First-principles data

Calculations on B_Si at the (211) twin boundary in C11b WSi2 (substituting on the most open Si site, one solute atom per 0.85 nm²) with r²SCAN (remark: not checked against measurements) yield a segregation energy from a substitutional site in bulk WSi2 (negative if bound) of -0.21 eV.